With PBE+D3(BJ), we obtain for monoclinic ordered InAl2.5Ga0.5NAs3 in Cm (remark: doubtful: it includes the strain energy of another functional's geometry) an energy of mixing from InGa3NAs3 and InAl3NAs3 in the Pmm2 structure of 9.112 meV/atom.